DFT results

At the vdW-DF2 level, C substituting for As (site 1 of 2) in CaAsSe3 (space group P1) (1 in 6) shows a total spin magnetic moment of the cell of 1 μ_B and a max. atomic spin moment m_s of 0.202 μ_B.
At the DFT-PBEsol level, palladium substituting for germanium in chalcopyrite CdGeP2 (space group I-42d) (6.25% Pd) (remark: doubtful: the moment doesn't fit the electron count, so bands are partly filled on this k-mesh) shows a total spin magnetic moment of the cell of 0.764 μ_B and a max. atomic spin moment m_s of 0.137 μ_B.